Calculated properties

1. orthorhombic Tb<sub>11</sub>Ni<sub>4</sub>Zn<sub>9</sub> (space group Cmmm): r2SCAN D<sub>calc</sub> 8.49 g/cm³, signed distance to the hull of all other phases (positive above) 3 meV per atom, DOS at E<sub>F</sub> 0.66 per eV per atom
2. tetragonal Pr<sub>2</sub>Fe<sub>3</sub>CoGe<sub>4</sub> (space group P-4m2), bands: pbesol: PBEsol+Gutzwiller (remark: 4f moments left out) Gutzwiller mass enhancement m*/m 1.24, Sommerfeld coefficient γ per formula unit in the Gutzwiller approximation 33.6 mJ/(mol K²), RMS local magnetic moment along one axis on the most magnetic site (Gutzwiller approximation) 1.827 Bohr magnetons
3. rhombohedral TiVO<sub>3</sub> (space group R-3): HSE06 ΔE<sub>f</sub> -2.98 eV/atom
4. monoclinic C<sub>2</sub>H<sub>6</sub>Te<sub>2</sub> (space group C2/c): r2SCAN+D4 D<sub>calc</sub> 3.34 g/cm³, signed distance to the hull of all other phases (positive above) 136 meV per atom
5. tetragonal Zn<sub>2</sub>SeS (space group P-4m2): r2SCAN ΔE<sub>f</sub> -0.91 eV/atom
6. monoclinic manganese orthoarsenate (space group P2<sub>1</sub>/c): r2SCAN+U B<sub>0</sub> 76 GPa
7. Fe4GaAl3 (space group Pmmm): r2SCAN volume 12.8 Å3/atom
8. AlCrSbO6 (space group P42nm): HSE06 computed smallest direct band-gap energy E<sub>g</sub>,dir 2.25 eV
9. orthorhombic BaNi<sub>2</sub>Ga<sub>5</sub> (space group Immm): r2SCAN volume 18.2 Å3/atom
10. monoclinic yttrium disulfide (space group P2<sub>1</sub>/c), (100) facet: r2SCAN surface energy σ 0.62 J/m2
11. rhombohedral CuNbF<sub>6</sub> (space group R-3): r2SCAN+rVV10 D<sub>calc</sub> 4.33 g/cm³, signed distance to the hull of all other phases (positive above) 30 meV per atom, cohesive energy per atom 4.87 eV/atom
12. Ba2Tl (space group I4/mmm): optB86b-vdW ΔE<sub>f</sub> -0.35 eV/atom
13. monoclinic TiSn<sub>9</sub>O<sub>20</sub> (space group C2/m): r2SCAN ΔE<sub>f</sub> -2.00 eV/atom
14. monoclinic CsCuCoF<sub>6</sub> (space group C2/c): r2SCAN shear modulus G 28 GPa, modulus of elasticity in tension 71 GPa
15. orthorhombic thorium monosilicide (space group Pnma): derived from the RPA on the volume (on r2SCAN's orbitals) volumetric thorium density ρ_Th (RPA) 7.96 g/cm³
16. trigonal InGeS<sub>3</sub> (space group P-31m): HSE06 computed E<sub>g</sub> 2.03 eV
17. P2TeS2 (space group C2/m): r2SCAN+rVV10 total magnetic moment per atom 0.00 Bohr magnetons per atom
18. alpha-cupric iodate: r2SCAN+U+rVV10 B<sub>0</sub> 43 GPa
19. monoclinic Sb<sub>3</sub>O<sub>4</sub>F (space group P2<sub>1</sub>/c): diffusion Monte Carlo on cohesion (with LDA's fixed nodes) DMC cohesive energy 4.03 eV/atom
20. rhombohedral MgSn(BO<sub>3</sub>)<sub>2</sub> (space group R-3), oxygen vacancy (VO): the study of a defect in DD-RSH-CAM (with r2SCAN's lattice and size correction) depth of the defect donor level below the conduction band edge (DD-RSH-CAM functional) 3.75 eV, DD-RSH-CAM depth of the defect's deepest level from the nearer band edge 3.75 eV
21. In2GeTe (space group I-42d): the relaxation of a second structure type (r2SCAN) ΔE<sub>g</sub> (DFT) for the transition to the α-NaFeO<sub>2</sub>-type phase -0.17 eV, ΔV/V<sub>0</sub> (original phase → α-NaFeO<sub>2</sub> type) -19.5 %
22. rhombohedral Bi<sub>2</sub>CoFeO<sub>6</sub> (space group R3): HSE06 volume 11.7 Å3/atom
23. tetragonal VNi<sub>9</sub>Sn<sub>2</sub> (space group P4/mmm): r2SCAN total magnetic moment per atom 0.00 Bohr magnetons per atom
24. CsInH4 (space group I41/amd): r2SCAN theoretical gravimetric H<sub>2</sub> release capacity 1.60 %
25. BeAl2S4 (space group I-42m), (110) surface: r2SCAN surface energy σ 0.65 J/m2
26. cubic Rb<sub>2</sub>SiCl<sub>6</sub> (space group Fm-3m): r2SCAN+rVV10 B<sub>0</sub> 19 GPa
27. rhombohedral FeGa (space group R-3m), (10-10) facet: r2SCAN surface energy σ 1.57 J/m2
28. orthorhombic strontium hexafluorozirconate (space group Cmme): r2SCAN total magnetic moment per atom 0.00 Bohr magnetons per atom
29. rhombohedral calcium orthoarsenate (space group R-3m): r2SCAN+rVV10 total magnetic moment per atom 0.00 Bohr magnetons per atom
30. orthorhombic CaFeOSe (space group Cmc2<sub>1</sub>): r2SCAN ΔE<sub>f</sub> -1.83 eV/atom
31. bixbyite diindium trioxide: HSE06 computed smallest direct band-gap energy E<sub>g</sub>,dir 2.60 eV; vs experiment: optical gap 3.7 eV
32. rhombohedral La<sub>2</sub>CuFeO<sub>6</sub> (space group R-3): r2SCAN total magnetic moment per atom 0.30 Bohr magnetons per atom